Simulation summary

We ran DFT-PBEsol on a neutral lanthanum monovacancy in La2Zn4GaAl3 in P-4m2, tetragonal (30-atom cell, from the pure elements) and found that its defect formation energy is 4.4 eV. When a neutral K-on-Rb antisite in RbKMg2Bi2 in P4mm (24-atom cell, from the pure elements) is calculated with PET-OMat-S (machine-learned potential), the defect formation energy is 0.0 eV. When a neutral tin monovacancy (next to 2 Ca, 2 Mg and 8 Sn) in CaMgSn6 in P4/mmm, tetragonal (32-atom cell, from the pure elements) is calculated with DFT-r2SCAN, the defect formation energy is 0.2 eV. We ran DFT-HSE06 on a neutral zinc interstitial in MgCdZn2Se4 in P3m1, trigonal (32-atom cell, from the pure elements) and found that its defect formation energy is 2.2 eV. We ran DFT-r2SCAN on a neutral gold-on-titanium antisite defect (next to 4 Au and 8 Ti) in Ti4AuAg in P4/mmm, tetragonal (24-atom cell, from the pure elements) and found that its defect formation energy is 0.5 eV. We ran DFT-PBEsol on a neutral N interstitial in Nb4AlB in P4/mcc (24-atom cell, from the pure elements) and found that its defect formation energy is -1.0 eV. We ran DFT-PBEsol on a neutral Se-on-Te antisite (site 1 of 2) in Ge4SeTe3 in Pm (32-atom cell, from the pure elements) and found that its defect formation energy is -0.3 eV. We ran MACE-MPA-0 (machine-learned potential) on a neutral indium monovacancy in ScZr2InN in P4/mmm, tetragonal (30-atom cell, from the pure elements) and found that its defect formation energy is 3.3 eV. We ran MACE-MPA-0 (machine-learned potential) on a neutral Al vacancy (site 5 of 8) in Al8PAs3Sb4 in Pm (32-atom cell, from the pure elements) and found that its defect formation energy is 1.9 eV. When a neutral oxygen monovacancy (site 1 of 7) in Mg3CdZn3O7 in Cm, monoclinic (28-atom cell, from the pure elements) is calculated with DFT-HSE06 (remark: doubtful: it includes the strain energy of another functional's geometry), the defect formation energy is 3.4 eV. We ran SOGGA on a neutral niobium monovacancy (site 7 of 7) in Nb13Rh3 in Amm2, orthorhombic (32-atom cell, Nb-rich) (remark: doubtful: it includes the strain energy of another functional's geometry) and found that its defect formation energy is 3.3 eV. When a neutral Ca vacancy in CaNiSb2 in P4/nmm (32-atom cell, from the pure elements) is calculated with DFT-r2SCAN, the defect formation energy is 3.3 eV. We ran DFT-HSE06 on a neutral hafnium monovacancy in Hf2TaNb3C6 in P-3m1, trigonal (36-atom cell, from the pure elements) (remark: doubtful: it includes the strain energy of another functional's geometry) and found that its defect formation energy is 6.9 eV. We ran MACE-MPA-0 (machine-learned potential) on a neutral cobalt monovacancy in CrCo2Ge in Fm-3m, cubic (32-atom cell, from the pure elements) and found that its defect formation energy is 0.3 eV. We ran PBEsol+D3(BJ) on a neutral tin-on-selenium antisite defect in K2SnSeTe in P-1, triclinic (30-atom cell, from the pure elements) (remark: doubtful: it includes the strain energy of another functional's geometry) and found that its defect formation energy is 3.0 eV. When a neutral Zn vacancy in MgZn3Se4 in P-43m (32-atom cell, from the pure elements) is calculated with r²SCAN+rVV10, the defect formation energy is 4.0 eV. When a neutral tungsten monovacancy in TaWMo5 in I4mm, tetragonal (35-atom cell, from the pure elements) is calculated with SG4 (remark: doubtful: it includes the strain energy of another functional's geometry), the defect formation energy is 4.2 eV. When a neutral hafnium monovacancy (20-fold site) in Hf3Pd2Al7 in C2/m, monoclinic (36-atom cell, from the pure elements) is calculated with DFT-PBEsol (remark: doubtful: it relaxed to a cell whose proportions differ from the given one's by over 8%), the defect formation energy is 3.5 eV. We ran DFT (LDA) on a neutral aluminum monovacancy in Na2H4AlO4Cl in P4/nmm, tetragonal (48-atom cell, from the pure elements) (remark: doubtful: it includes the strain energy of another functional's geometry) and found that its defect formation energy is 9.0 eV. When a neutral palladium monovacancy in CaPd2Ga3 in P6/mmm, hexagonal (36-atom cell, from the pure elements) is calculated with DFT-r2SCAN, the defect formation energy is 1.5 eV. When a neutral silicon monovacancy (site 3 of 5) in MoSi5C6 in P3m1, trigonal (48-atom cell, from the pure elements) is calculated with DFT-HSE06 (remark: doubtful: it includes the strain energy of another functional's geometry), the defect formation energy is 7.6 eV. When a neutral selenium-on-sulfur antisite defect (site 3 of 7) in TaMo3S7Se in P3m1, trigonal (48-atom cell, from the pure elements) is calculated with PET-OMat-S (machine-learned potential) (remark: doubtful: it includes the strain energy of another functional's geometry), the defect formation energy is 0.5 eV. When a neutral iron-on-palladium antisite defect (site 1 of 4) in Mg2FePd9 in P4/mmm, tetragonal (48-atom cell, from the pure elements) is calculated with DFT-r2SCAN, the defect formation energy is -0.2 eV. We ran DFT-PBEsol on a neutral bromine monovacancy (next to 4 Na) in Rb2Na3Br5 in C2/m, monoclinic (30-atom cell, from the pure elements) and found that its defect formation energy is 4.0 eV.